Crystal	Space group	System	Functional	Remark	Result
HfSiO4	I41/amd	interstitial Na, in the lowest form on its migration path	r²SCAN	not checked against measurements	lowest principal value of the elastic dipole (positive if it expands the crystal) (charge +1, Fermi level at the valence band top) 3.5 eV; middle principal value of the elastic dipole (positive if it expands the crystal) (charge +1, Fermi level at the valence band top) 10.6 eV; highest principal value of the elastic dipole (positive if it expands the crystal) (charge +1, Fermi level at the valence band top) 17.3 eV
2H-AlN	-	pair made of a gallium-on-aluminum substitution and a vacant nitrogen site, lowest formation energy configuration for each q	r²SCAN	not checked against measurements	lowest principal value of the elastic dipole (positive if it expands the crystal) (charge 0) -1.5 eV; middle principal value of the elastic dipole (positive if it expands the crystal) (charge 0) -0.4 eV; highest principal value of the elastic dipole (positive if it expands the crystal) (charge 0) 5.6 eV
β-Si3N4	-	gold interstitial, lowest formation energy configuration for each q	DD-r²SCAN	the supercell may bias an open shell's anisotropy; not checked against measurements	lowest principal value of the elastic dipole (positive if it expands the crystal) (charge 0) 4.6 eV; middle principal value of the elastic dipole (positive if it expands the crystal) (charge 0) 11.0 eV; highest principal value of the elastic dipole (positive if it expands the crystal) (charge 0) 11.0 eV
monoclinic HfO2	-	gold interstitial, in the most stable geometry along its diffusion pathway	r²SCAN	a rival form or path lies close; not checked against measurements	lowest principal value of the elastic dipole (positive if it expands the crystal) (charge +3, Fermi level at the valence band top) 11.2 eV; middle principal value of the elastic dipole (positive if it expands the crystal) (charge +3, Fermi level at the valence band top) 20.1 eV; highest principal value of the elastic dipole (positive if it expands the crystal) (charge +3, Fermi level at the valence band top) 24.1 eV
3C-SiC	F-43m	vacancy of C next to a vacancy of Si, in its lowest form at each charge	DD-r²SCAN	not checked against measurements	lowest principal value of the elastic dipole (positive if it expands the crystal) (charge 0) -5.6 eV; middle principal value of the elastic dipole (positive if it expands the crystal) (charge 0) -5.6 eV; highest principal value of the elastic dipole (positive if it expands the crystal) (charge 0) 5.5 eV
fcc Ir	-	tin–vacancy pair, in the most stable geometry along its diffusion pathway	GGA-PBEsol	this method missed its lab check	lowest principal value of the elastic dipole (positive if it expands the crystal) -4.1 eV; middle principal value of the elastic dipole (positive if it expands the crystal) 0.1 eV; highest principal value of the elastic dipole (positive if it expands the crystal) 1.1 eV
ordered Hf0.5Zr0.5O2	Pc	silicon-on-hafnium substitution, alloy with ordered site occupancies, energetically preferred defect structure taken separately for each charge	r²SCAN	not checked against measurements	lowest principal value of the elastic dipole (positive if it expands the crystal) (charge 0) 4.6 eV; middle principal value of the elastic dipole (positive if it expands the crystal) (charge 0) 10.7 eV; highest principal value of the elastic dipole (positive if it expands the crystal) (charge 0) 12.1 eV
diamond-cubic Ge	-	pair made of substitutional arsenic and the oxygen interstitial, lowest formation energy configuration for each q	HSE	-	lowest principal value of the elastic dipole (positive if it expands the crystal) (charge +1, Fermi level at the valence band top) 2.8 eV; middle principal value of the elastic dipole (positive if it expands the crystal) (charge +1, Fermi level at the valence band top) 3.5 eV; highest principal value of the elastic dipole (positive if it expands the crystal) (charge +1, Fermi level at the valence band top) 14.6 eV